Compound & Symmetry & Functional & Formation energy from the elements [eV per atom] \\
\hline
orthorhombic NiCrB$_{3}$ & #63 & r²SCAN & -0.3 \\